Computed values

r2SCAN meta-GGA predicts that BeZn3TeS3 in Cm, monoclinic has a D_calc of 4.421 g/cm^3, a nearest-neighbor distance averaged over all atoms of 2.252 Å, an a-axis lattice constant of 7.739 Å, a b of 7.690 Å, a unit-cell edge length c of 6.612 Å and a β (conventional cell) of 125.0 deg.
DFT-LDA gives V5Pb in Cmmm, orthorhombic a density of electronic states g(E) within roughly 0.2 eV on either side of the Fermi level of 0.938 states/eV per atom.